Within r2SCAN, Mg3AlHfTi3N8 (space group No. 166) is found to have an E_form of -1.6 eV per atom.

Within PBEsol, CoNi2CuSi4 (space group R-3m) is found to have an E_form of -0.5 eV per atom.

Within r2SCAN, ordered Na0.5Li1.5BeF4 (space group No. 51) is found to have an E_form of -3.3 eV per atom.

Within rev-vdW-DF2, SbAsS3 (space group No. 36) is found to have an E_form of -0.1 eV per atom.